First-principles data

[r2SCAN+rVV10] BaGeSe₂ (Pmc2₁, no. 26), at 600 K: frequency at 50% cumulative lattice thermal conductivity = 41 cm-1, frequency at 90% cumulative lattice thermal conductivity = 94 cm-1